First-principles data

An O atom (bonded to 1 Ga and 3 Zn; 2.84 Å from the defect) at an O vacancy (charge 0; the missing O was bonded to 1 Ga and 2 Zn; nearest metals Ga at 1.5 Å, Zn at 1.8 Å, Zn at 2.1 Å, Ga at 2.8 Å and Ga at 3.3 Å) in a-Ga-Zn-O (cation ratio Ga:Zn = 1:1) was studied in HSE06 on r2SCAN geometries (remark: such values missed their lab check; a learned potential made the glass), where its oxygen-17 quadrupolar coupling C_Q equals 3.46 MHz.

Within r2SCAN, an O atom (bonded to 2 In and 2 Ga at 1.91 to 2.26 Å) in a-In-Ga-O (cation ratio In:Ga = 2:1) (sample 7, generated by quenching, no defect introduced) (remark: such values missed their lab check; a learned potential made the glass) is found to have an oxygen-17 quadrupolar coupling C_Q of -1.49 MHz and a η (EFG) of 0.50.

Within HSE06 on r2SCAN geometries, an O atom (of a hydroxyl; neighbours Zn at 2.05 Å (which has 4 O), In at 2.14 Å (5 O); H at 0.965 Å; 0.97 Å from the defect) at interstitial H (charge -1; as a hydroxyl; nearest metals Zn at 2.7 Å, In at 2.7 Å, Zn at 2.8 Å, Zn at 3.1 Å and Zn at 3.1 Å) in a-In-Zn-O (cation ratio In:Zn = 1:2) (remark: such values missed their lab check; a learned potential made the glass; it may ionize in a larger cell; metals trap two of the electrons, and in HSE06 such forms are almost never as stable as charge +1; includes a lasting rearrangement of the glass) is found to have an oxygen-17 quadrupolar coupling C_Q of -7.06 MHz and a η (EFG) of 0.88.

An O atom (bonded to 4 Zn; 3.94 Å from the defect) at an O vacancy holding one H (charge +1; as H on metal; the missing O was bonded to 1 Ga and 3 Zn; nearest metals Ga at 1.8 Å, Zn at 2.3 Å, Zn at 2.4 Å, Zn at 2.5 Å and Zn at 3.6 Å) in a-Ga-Zn-O (cation ratio Ga:Zn = 1:2) was studied in r2SCAN (remark: such values missed their lab check; a learned potential made the glass), where its oxygen-17 quadrupolar coupling C_Q equals -1.78 MHz and its η (EFG) equals 0.32.

Within r2SCAN, an O atom (bonded to 2 In and 1 Ga at 1.85 to 2.21 Å) in a-In-Ga-O (cation ratio In:Ga = 1:5) (sample 5, generated by quenching, no defect introduced) (remark: such values missed their lab check; a learned potential made the glass) is found to have an oxygen-17 quadrupolar coupling C_Q of 5.74 MHz and a η (EFG) of 0.40.

Within LAK on r2SCAN geometries, an O atom (bonded to 4 In; 2.99 Å from the defect) at interstitial H (charge +1; as a hydroxyl; nearest metals In at 2.4 Å, In at 2.6 Å, Ga at 2.8 Å, In at 2.8 Å and In at 3.0 Å) in amorphous In-Ga oxide (In:Ga = 3:1) (remark: such values missed their lab check; a learned potential made the glass; includes a lasting rearrangement of the glass) is found to have an oxygen-17 quadrupolar coupling C_Q of 1.75 MHz.

Within HSE06 on r2SCAN geometries, an O atom (bonded to 1 In, 1 Ga and 1 Zn at 1.81 to 2.07 Å) in amorphous In-Ga-Zn oxide (In:Ga:Zn = 2:3:1) (defect-free, quenched sample 8) (remark: such values missed their lab check; a learned potential made the glass) is found to have an oxygen-17 quadrupolar coupling C_Q of 4.57 MHz.

An O atom (bonded to 2 In and 1 Zn; 3.73 Å from the defect) at an O vacancy holding one H (charge -1; as H on metal; the missing O was bonded to 3 In and 1 Zn; nearest metals In at 2.1 Å, In at 2.1 Å, In at 2.4 Å, Zn at 2.4 Å and Zn at 3.0 Å) in am-InGaZnO4 was studied in LAK on r2SCAN geometries (remark: such values missed their lab check; a learned potential made the glass; it may ionize in a larger cell; metals trap two of the electrons, and in HSE06 such forms are almost never as stable as charge +1), where its oxygen-17 quadrupolar coupling C_Q equals 4.48 MHz.

Within HSE06 on r2SCAN geometries, an O atom (bonded to 1 In, 1 Ga and 1 Zn; to 2 In, 1 Ga and 1 Zn without the defect; 3.28 Å from the defect) at an O vacancy with one H 3.3 Å away (charge -1; as H on metal; the missing O was bonded to 2 In and 2 Zn; the metals nearest to the vacant site are In at 1.6 Å, Zn at 1.8 Å, Zn at 2.0 Å, Zn at 2.3 Å and Zn at 3.6 Å) in In-Ga-Zn oxide (amorphous, 5:1:6 metal atomic ratio) (remark: such values missed their lab check; a learned potential made the glass; it may ionize in a larger cell; metals trap two of the electrons, and in HSE06 such forms are almost never as stable as charge +1) is found to have an oxygen-17 quadrupolar coupling C_Q of 4.34 MHz.

Within LAK on r2SCAN geometries, an O atom (bonded to 2 Ga and 1 Zn; 2.79 Å from the defect) at interstitial H (charge -1; as H on metal; nearest metals Ga at 1.6 Å, Ga at 2.7 Å, Ga at 3.2 Å, Ga at 3.2 Å and Zn at 3.4 Å) in a-Ga-Zn-O (cation ratio Ga:Zn = 5:1) (remark: such values missed their lab check; a learned potential made the glass; usually not the lowest form at this charge; includes a lasting rearrangement of the glass) is found to have an oxygen-17 quadrupolar coupling C_Q of 4.02 MHz.

Within HSE06 on r2SCAN geometries, an O atom (bonded to 2 Ga and 1 Zn; 3.89 Å from the defect) at an O vacancy with one H 3.4 Å away (charge +1; as H on metal; the missing O was bonded to 2 Ga and 1 Zn; the metals nearest to the vacant site are Ga at 1.7 Å, Ga at 2.0 Å, Zn at 2.1 Å, Ga at 3.3 Å and Zn at 3.4 Å) in a-Ga-Zn-O (cation ratio Ga:Zn = 2:1) (remark: such values missed their lab check; a learned potential made the glass) is found to have an oxygen-17 quadrupolar coupling C_Q of 5.56 MHz.

An O atom (bonded to 1 In and 3 Zn; 3.21 Å from the defect) at an O vacancy (charge +2; the missing O was bonded to 4 Zn; nearest metals Zn at 1.7 Å, Zn at 2.4 Å, Zn at 2.7 Å, Zn at 2.9 Å and In at 3.1 Å) in a-In-Zn-O (cation ratio In:Zn = 1:5) was studied in HSE06 on r2SCAN geometries (remark: such values missed their lab check; a learned potential made the glass; includes a lasting rearrangement of the glass), where its oxygen-17 quadrupolar coupling C_Q equals 2.66 MHz.

An O atom (bonded to 1 In, 1 Ga and 2 Zn at 1.87 to 2.57 Å) in amorphous In-Ga-Zn oxide (In:Ga:Zn = 2:1:2) (defect-free, quenched sample 6) was studied in r2SCAN (remark: such values missed their lab check; a learned potential made the glass), where its oxygen-17 quadrupolar coupling C_Q equals -2.78 MHz and its η (EFG) equals 0.71.

An O atom (bonded to 1 In, 1 Ga and 2 Zn; 2.88 Å from the defect) at interstitial H (charge -1; as H on metal; nearest metals In at 1.8 Å, In at 2.0 Å, Zn at 2.5 Å, Zn at 2.7 Å and In at 2.9 Å) in In-Ga-Zn oxide (amorphous, 5:1:3 metal atomic ratio) was studied in HSE06 on r2SCAN geometries (remark: such values missed their lab check; a learned potential made the glass; usually not the lowest form at this charge), where its oxygen-17 quadrupolar coupling C_Q equals -1.52 MHz.

Within r2SCAN, an O atom (bonded to 1 In and 2 Ga at 1.84 to 2.15 Å) in In-Ga-Zn oxide (amorphous, 3:2:1 metal atomic ratio) (sample 8, generated by quenching, no defect introduced) (remark: such values missed their lab check; a learned potential made the glass) is found to have an oxygen-17 quadrupolar coupling C_Q of 5.48 MHz and a η (EFG) of 0.24.

An O atom (bonded to 3 In and 1 Zn at 2.05 to 2.15 Å) in a-In-Zn-O (cation ratio In:Zn = 5:1) (sample 7, generated by quenching, no defect introduced) was studied in HSE06 on r2SCAN geometries (remark: such values missed their lab check; a learned potential made the glass), where its oxygen-17 quadrupolar coupling C_Q equals 3.08 MHz.

Within HSE06 on r2SCAN geometries, an O atom (neighbours Ga at 1.91 Å (which has 4 O), Zn at 2.10 Å (4 O), Zn at 2.17 Å (4 O), In at 2.26 Å (5 O); 2.95 Å from the defect) at interstitial H (charge -1; as H on metal; nearest metals Zn at 1.7 Å, Zn at 1.8 Å, Zn at 1.9 Å, Ga at 3.5 Å and In at 3.5 Å) in In-Ga-Zn oxide (amorphous, 2:1:3 metal atomic ratio) (remark: such values missed their lab check; a learned potential made the glass; usually not the lowest form at this charge; includes a lasting rearrangement of the glass; the sign means little, as η is near 1) is found to have an oxygen-17 quadrupolar coupling C_Q of -3.57 MHz and a η (EFG) of 0.90.

An O atom (bonded to 1 In and 2 Ga; 2.68 Å from the defect) at an O vacancy (charge 0; the missing O was bonded to 3 Ga; nearest metals Ga at 1.5 Å, Ga at 1.6 Å, Ga at 2.6 Å, Ga at 3.5 Å and Zn at 3.5 Å) in In-Ga-Zn oxide (amorphous, 1:4:1 metal atomic ratio) was studied in LAK on r2SCAN geometries (remark: such values missed their lab check; a learned potential made the glass), where its oxygen-17 quadrupolar coupling C_Q equals 4.03 MHz.

An O atom (bonded to 3 Ga; 2.93 Å from the defect) at an O vacancy holding two H (charge 0; as two H on metals; the missing O was bonded to 3 Ga; nearest metals Ga at 1.9 Å, Ga at 2.2 Å, Ga at 2.6 Å, Ga at 2.7 Å and Ga at 2.9 Å) in am-Ga2O3 was studied in HSE06 on r2SCAN geometries (remark: such values missed their lab check; a learned potential made the glass), where its oxygen-17 quadrupolar coupling C_Q equals 5.19 MHz.

An O atom (bonded to 1 In, 1 Ga and 2 Zn; to 1 In, 1 Ga and 1 Zn without the defect; 3.98 Å from the defect) at interstitial H (charge +1; as a hydroxyl; nearest metals Ga at 2.5 Å, Ga at 2.5 Å, Zn at 2.9 Å, In at 3.0 Å and In at 3.9 Å) in In-Ga-Zn oxide (amorphous, 1:2:1 metal atomic ratio) was studied in HSE06 on r2SCAN geometries (remark: such values missed their lab check; a learned potential made the glass), where its oxygen-17 quadrupolar coupling C_Q equals -2.22 MHz.

Within HSE06 on r2SCAN geometries, an O atom (bonded to 2 Ga at 1.79 to 1.80 Å) in amorphous In-Ga oxide (In:Ga = 1:2) (defect-free, quenched sample 8) (remark: such values missed their lab check; a learned potential made the glass; the sign means little, as η is near 1) is found to have an oxygen-17 quadrupolar coupling C_Q of 4.79 MHz.

Within r2SCAN, an O atom (bonded to 1 In and 3 Zn; 2.93 Å from the defect) at interstitial H (charge +1; as a hydroxyl; nearest metals Zn at 2.4 Å, Zn at 2.5 Å, In at 2.6 Å, In at 2.7 Å and In at 2.7 Å) in amorphous In-Zn oxide (In:Zn = 1:3) (remark: such values missed their lab check; a learned potential made the glass) is found to have an oxygen-17 quadrupolar coupling C_Q of 3.33 MHz and a η (EFG) of 0.66.

An O atom (bonded to 3 Zn; 2.73 Å from the defect) at an O vacancy with one H 2.6 Å away (charge -1; as H on metal; the missing O was bonded to 1 Ga and 2 Zn; the metals nearest to the vacant site are Zn at 1.4 Å, Zn at 1.5 Å, Zn at 1.8 Å, Ga at 2.5 Å and Zn at 2.9 Å) in a-Ga-Zn-O (cation ratio Ga:Zn = 1:5) was studied in HSE06 on r2SCAN geometries (remark: such values missed their lab check; a learned potential made the glass; it may ionize in a larger cell; metals trap two of the electrons, and in HSE06 such forms are almost never as stable as charge +1), where its oxygen-17 quadrupolar coupling C_Q equals 5.73 MHz.

An O atom (bonded to 1 In, 1 Ga and 1 Zn; 3.58 Å from the defect) at an O vacancy holding one H (charge -1; as H on metal; the missing O was bonded to 1 In, 1 Ga and 2 Zn; nearest metals Zn at 1.6 Å, Zn at 1.8 Å, Ga at 2.2 Å, In at 2.3 Å and Zn at 2.6 Å) in amorphous In-Ga-Zn oxide (In:Ga:Zn = 1:3:6) was studied in HSE06 on r2SCAN geometries (remark: such values missed their lab check; a learned potential made the glass; it may ionize in a larger cell; metals trap two of the electrons, and in HSE06 such forms are almost never as stable as charge +1), where its oxygen-17 quadrupolar coupling C_Q equals 2.98 MHz.

An O atom (bonded to 2 In and 2 Zn; 3.74 Å from the defect) at interstitial H (charge +1; as a hydroxyl; nearest metals Zn at 2.5 Å, Zn at 2.5 Å, Zn at 2.5 Å, In at 2.7 Å and In at 2.8 Å) in amorphous In-Zn oxide (In:Zn = 1:1) was studied in LAK on r2SCAN geometries (remark: such values missed their lab check; a learned potential made the glass; includes a lasting rearrangement of the glass; the sign means little, as η is near 1), where its oxygen-17 quadrupolar coupling C_Q equals -2.74 MHz.

Within r2SCAN, an O atom (bonded to 2 In and 2 Zn; 2.67 Å from the defect) at an O vacancy holding one H (charge +1; as H on metal; the missing O was bonded to 4 In; nearest metals In at 1.9 Å, In at 2.1 Å, In at 2.4 Å, In at 2.6 Å and In at 3.3 Å) in a-In-Zn-O (cation ratio In:Zn = 2:1) (remark: such values missed their lab check; a learned potential made the glass; the sign means little, as η is near 1) is found to have an oxygen-17 quadrupolar coupling C_Q of 3.31 MHz and a η (EFG) of 0.91.